We ran r2SCAN+rVV10//rev-vdW-DF2 on the reaction cyclo[CCHCH(O)CH2CH2CH]* + O* → cyclo[CCCH2CH2CH(O)CH]* + OH* on Ru(0001) (remark: the same calculation in rev-vdW-DF2 missed its lab check) and found that its activation energy relative to the separately adsorbed reactants is 1.49 eV. We ran optB88-vdW//rev-vdW-DF2 on the reaction Rh(cod)(Cp)* + H* → Rh(cod)* + CpH* on Rh(211) (cod: 1,5-cyclooctadiene) (remark: the same calculation in rev-vdW-DF2 missed its lab check; the saddle is only one stage's, and another may be higher; a lower path, on which other bonds change too, may exist; DFT didn't follow the whole path) and found that its activation energy relative to the separately adsorbed reactants is 0.81 eV. We ran optB88-vdW//rev-vdW-DF2 on the MoCl4 + Al → MoCl3 + AlCl reaction with all species adsorbed on Mo(110) (remark: the same calculation in rev-vdW-DF2 missed its lab check; the saddle is only one stage's, and another may be higher; DFT didn't follow the whole path) and found that its activation energy relative to the separately adsorbed reactants is 0.55 eV. When the reaction CH3CH2C(O)CHCCHC* + O* → CH3CH2C(O)CHCCC* + OH* on Ir(211) is calculated with rev-vdW-DF2 (remark: this method missed its lab check), the activation energy relative to the separately adsorbed reactants is 2.16 eV. When the elementary step NH3* + Br* → NH2* + HBr* on β-Mo2N(001) with mixed Mo/N termination is calculated with rev-vdW-DF2 (remark: this method missed its lab check; the program warned about an electronic state), the activation energy relative to the separately adsorbed reactants is 2.01 eV. When the reaction Ir(acac)(CO)2* + H* → Ir(CO)2* + Hacac* on Al/Ir-terminated IrAl(110) (Hacac: acetylacetone (enol), acac: acetylacetonate) is calculated with optB88-vdW//rev-vdW-DF2 (remark: the same calculation in rev-vdW-DF2 missed its lab check; the saddle is only one stage's, and another may be higher; DFT didn't follow the whole path), the activation energy relative to the separately adsorbed reactants is 1.46 eV. When the reaction Al(N(CH3)2)2* + TiCpCl3* → Al(N(CH3)2)2Cl* + TiCpCl2* on Al-terminated γ-TiAl(110) is calculated with rev-vdW-DF2 (remark: this method missed its lab check; close to its periodic image, so may depend on the cell's size; a lower minimum lies just before the saddle; the top lies below the separated reactants or products), the activation energy relative to the separately adsorbed reactants is -0.32 eV. When the reaction W(OH)* + H* → W* + H2O* on W(110) is calculated with r2SCAN+rVV10//rev-vdW-DF2 (remark: the same calculation in rev-vdW-DF2 missed its lab check; the saddle is only one stage's, and another may be higher; DFT didn't follow the whole path), the activation energy relative to the separately adsorbed reactants is 2.18 eV. When the reaction H2* + F* → HF* + H* on Si-terminated C54-TiSi2(111) is calculated with RPBE//rev-vdW-DF2 (remark: DFT didn't follow the whole path), the activation energy relative to the separately adsorbed reactants is 1.30 eV. When the reaction TiF4* + AlCl2* → AlCl2F* + TiF3* on Al-terminated Al3Ti(110) is calculated with r2SCAN+rVV10//rev-vdW-DF2 (remark: the same calculation in rev-vdW-DF2 missed its lab check), the activation energy relative to the separately adsorbed reactants is 0.62 eV. We ran optB88-vdW//rev-vdW-DF2 on the reaction CH3C(O)CHC(O)CHO* + O* → CH3C(O)CHC(O)CO* + OH* on Cu(111) (remark: the same calculation in rev-vdW-DF2 missed its lab check; the barrier may be too low, as DFT didn't follow the whole path) and found that its activation energy relative to the separately adsorbed reactants is 0.91 eV. When the reaction Hf(N(CH3)2)* + H* → Hf* + HN(CH3)2* on Si-terminated HfSi(210) (axes b < c < a) is calculated with rev-vdW-DF2 (remark: this method missed its lab check; a lower minimum lies just before the saddle; only an estimate, as no saddle converged), the activation energy relative to the separately adsorbed reactants is 1.30 eV. We ran r2SCAN+rVV10//rev-vdW-DF2 on the reaction W(CH3)* + H* → W* + CH4* on Si-terminated tetragonal WSi2(112) (remark: the same calculation in rev-vdW-DF2 missed its lab check; probably too high; only an estimate, as no saddle converged) and found that its activation energy relative to the separately adsorbed reactants is 1.31 eV. When the reaction Rh(C2H4)2(Cp)* + H* → Rh(C2H4)2* + CpH* on Al/Rh-terminated RhAl(110) is calculated with r2SCAN+rVV10//rev-vdW-DF2 (remark: the same calculation in rev-vdW-DF2 missed its lab check; the path may rise further; only an estimate, as no saddle converged), the activation energy relative to the separately adsorbed reactants is 1.22 eV.